Relaxed structures from a DFT study of interstitial F at the (111) twin boundary in MnP-type NiSi

They can include metastable forms and reference structures, such as a clean host or a free molecule. Learned potentials proposed many of the starting structures, and made any amorphous part.

A bicrystal and its third vector (FNi120Si120), relaxed in r2SCAN:
241
Lattice="10.3848 6.2326 0 -7.9396 6.2326 0 0 0 25.4697" pbc="T T T"
Ni 0.101 1.31 0
Ni -0.79 5.008 0
Ni 5.319 5.01 0
Ni -1.727 7.543 0
Ni 4.382 7.542 0
Ni 3.483 11.241 0
Si -4.02 7.243 1.133
Si 2.081 7.24 1.132
Si 8.191 7.243 1.133
Ni 2.185 2.55 1.294
Si -0.031 3.242 1.301
Si -2.476 4.262 1.335
Si 3.631 4.261 1.332
Ni 0.35 8.781 1.299
Ni 6.46 8.785 1.3
Si -1.864 9.475 1.3
Si 4.244 9.473 1.298
Si 1.798 10.49 1.332
Ni -4.698 5.038 1.533
Ni 1.41 5.038 1.538
Ni 7.517 5.039 1.54
Si -6.434 6.58 1.646
Si -0.329 6.577 1.652
Si 5.78 6.58 1.652
Ni -2.55 6.245 2.488
Ni 3.558 6.247 2.482
Ni 9.668 6.243 2.478
Ni -1.693 2.526 2.761
Ni -3.524 8.759 2.759
Ni 2.583 8.755 2.757
Si 2.139 2.173 3.495
Si 0.31 8.405 3.503
Si 6.422 8.404 3.503
Ni 0.43 3.694 3.669
Ni -1.399 9.926 3.669
Ni 4.71 9.922 3.662
Si -4.286 5.472 3.797
Si 1.82 5.482 3.799
Si 7.931 5.48 3.801
Si -1.819 4.497 3.891
Si 4.289 4.501 3.884
Si 2.457 10.727 3.884
Ni -6.516 6.237 3.994
Ni -0.409 6.241 4.003
Ni 5.702 6.242 4.003
Si -0.298 1.531 4.244
Si 3.975 7.763 4.246
Si -2.131 7.766 4.252
Ni -4.387 7.474 4.977
Ni 1.72 7.477 4.991
Ni 7.832 7.477 4.994
Ni -3.536 3.736 5.243
Ni 2.566 3.744 5.231
Ni 0.738 9.971 5.242
Si 4.589 9.66 5.948
Si 0.309 3.434 5.955
Si -1.517 9.665 5.957
Ni -1.398 4.963 6.18
Ni 4.717 4.97 6.169
Ni 2.884 11.193 6.166
Si -6.106 6.723 6.304
Si -0.003 6.727 6.319
Si 6.114 6.729 6.321
Si -3.648 5.729 6.39
Si 2.462 5.731 6.4
Si 8.57 5.73 6.389
Ni -0.419 1.262 6.53
Ni -2.261 7.495 6.543
Ni 3.855 7.495 6.536
Si 3.981 2.802 6.714
Si 2.146 9.023 6.745
Si -2.127 2.793 6.76
Ni 1.721 2.484 7.452
Ni -0.112 8.716 7.471
Ni 6 8.722 7.461
Ni -5.365 4.971 7.707
Ni 0.74 4.979 7.72
Ni 6.854 4.975 7.718
Si 2.764 10.917 8.45
Si -1.515 4.694 8.476
Si 4.587 4.702 8.464
Ni -3.244 6.212 8.714
Ni 2.857 6.218 8.725
Ni 8.992 6.212 8.696
Si 0.005 1.736 8.813
Si -1.817 7.945 8.831
Si 4.293 7.947 8.822
Si -5.482 6.963 8.886
Si 0.635 6.973 8.911
Si 6.759 6.982 8.902
Ni -2.244 2.53 9.048
Ni 3.864 2.502 8.968
Ni 2.037 8.759 9.025
Si -3.96 4.048 9.215
Si 2.158 4.046 9.193
Si 0.326 10.276 9.212
Ni 5.976 3.694 9.948
Ni 4.146 9.93 9.939
Ni -0.13 3.698 9.965
Ni -7.21 6.214 10.216
Ni 5.024 6.208 10.205
Ni -1.099 6.211 10.251
Si -3.333 5.858 11.067
Si 2.859 5.856 11.143
Si 8.925 5.919 11.054
Ni 1.051 7.417 11.145
Ni -5.096 7.387 11.161
Ni 7.144 7.457 11.184
Si 4.286 2.871 11.274
Si 0.631 1.957 11.391
Si -1.805 3.01 11.428
Ni -4.037 3.671 11.426
Ni 2.079 3.657 11.367
Si -1.188 8.194 11.413
Si 4.872 8.217 11.378
Si 2.46 9.279 11.397
Ni 0.269 9.91 11.43
Si 6.621 5.246 11.512
Si -5.761 5.202 11.596
Si 0.404 5.222 11.595
Ni -1.054 1.241 12.735
F 4.6 3.908 12.735
Ni -1.928 4.923 12.734
Ni 5.078 6.338 12.735
Ni -2.878 7.398 12.735
Ni 3.071 7.563 12.735
Ni 2.356 11.196 12.733
Si -5.761 5.202 13.874
Si 0.404 5.221 13.874
Si -1.805 3.01 14.041
Ni -4.037 3.67 14.044
Si 6.622 5.246 13.958
Ni 0.269 9.909 14.04
Si 0.632 1.956 14.078
Ni 2.078 3.656 14.102
Si -1.188 8.193 14.057
Si 4.872 8.216 14.091
Si 2.46 9.279 14.071
Si 4.285 2.871 14.197
Si 2.86 5.854 14.325
Ni -5.096 7.386 14.31
Ni 1.052 7.416 14.325
Ni 7.145 7.457 14.285
Si -3.332 5.857 14.402
Si 8.926 5.918 14.414
Ni -1.099 6.211 15.219
Ni -7.21 6.213 15.254
Ni 5.024 6.207 15.264
Ni -0.13 3.698 15.504
Ni 5.976 3.693 15.522
Ni 4.147 9.929 15.53
Si -3.96 4.048 16.254
Si 2.159 4.045 16.276
Si 0.326 10.275 16.258
Ni -2.244 2.529 16.419
Ni 2.037 8.759 16.443
Ni 3.865 2.501 16.501
Si -5.482 6.963 16.584
Si 0.635 6.973 16.558
Si 6.759 6.982 16.567
Si -1.818 7.945 16.639
Si 4.292 7.946 16.648
Si 0.005 1.736 16.658
Ni 2.856 6.217 16.745
Ni -3.245 6.212 16.756
Ni 8.992 6.211 16.774
Si -1.515 4.693 16.993
Si 4.587 4.701 17.006
Si 2.764 10.916 17.02
Ni 0.74 4.979 17.749
Ni -5.364 4.971 17.763
Ni 6.854 4.974 17.751
Ni 1.721 2.483 18.019
Ni -0.112 8.715 17.999
Ni 6 8.721 18.009
Si -2.127 2.792 18.709
Si 2.146 9.022 18.724
Si 3.981 2.802 18.756
Ni -0.419 1.261 18.94
Ni -2.261 7.495 18.927
Ni 3.855 7.495 18.934
Si -3.648 5.73 19.079
Si 2.463 5.731 19.069
Si 8.571 5.73 19.08
Si 6.113 6.728 19.149
Si -6.107 6.723 19.166
Si -0.003 6.726 19.151
Ni -1.398 4.963 19.289
Ni 4.717 4.97 19.3
Ni 2.884 11.193 19.303
Si 0.308 3.434 19.515
Si -1.518 9.665 19.513
Si 4.589 9.659 19.522
Ni -3.536 3.736 20.226
Ni 2.566 3.744 20.238
Ni 0.738 9.971 20.227
Ni -4.388 7.473 20.493
Ni 1.719 7.476 20.478
Ni 7.831 7.477 20.475
Si -0.299 1.531 21.226
Si -2.131 7.767 21.218
Si 3.975 7.764 21.223
Ni -6.516 6.237 21.475
Ni -0.409 6.241 21.466
Ni 5.702 6.242 21.466
Si -1.819 4.498 21.578
Si 4.29 4.501 21.585
Si 2.457 10.727 21.586
Si -4.286 5.472 21.673
Si 1.82 5.482 21.671
Si 7.931 5.48 21.669
Ni 0.43 3.694 21.802
Ni -1.399 9.926 21.802
Ni 4.71 9.922 21.809
Si 2.139 2.173 21.974
Si 0.311 8.406 21.967
Si 6.422 8.404 21.967
Ni -1.693 2.526 22.709
Ni -3.524 8.759 22.711
Ni 2.583 8.755 22.713
Ni -2.549 6.245 22.981
Ni 3.559 6.246 22.988
Ni 9.669 6.243 22.992
Si -6.434 6.58 23.822
Si -0.329 6.577 23.817
Si 5.78 6.58 23.816
Ni -4.698 5.038 23.937
Ni 1.41 5.038 23.931
Ni 7.517 5.039 23.93
Si -2.476 4.262 24.135
Si 3.631 4.261 24.137
Si 1.798 10.49 24.137
Ni 2.185 2.55 24.175
Si -0.031 3.242 24.169
Ni 0.35 8.781 24.17
Ni 6.46 8.785 24.17
Si -1.864 9.475 24.17
Si 4.244 9.473 24.172
Si -4.02 7.243 24.337
Si 2.081 7.24 24.338
Si 8.191 7.243 24.336
